When CoAsO4 in C2/m is calculated with r²SCAN+U and r²SCAN+U+rVV10, the static εr is 9.

We ran r²SCAN and r²SCAN+rVV10 on Ba5As4 in Cmce and found that its static εr is 21.

When LiYS2 in R-3m is calculated with DFT (r2SCAN), the static εr is 18.

Experimentally, Hf0.5Zr0.5O2 (alloy, mixed orthorhombic/tetragonal) has a static permittivity of 61 (298 K, 10 nm ALD film, oxygen-deficient (0.1 s ozone dose), 1 kHz, zero bias, small-signal capacitance). When hafnium zirconate in P21/c is calculated with DFT (r2SCAN), the static εr is 30.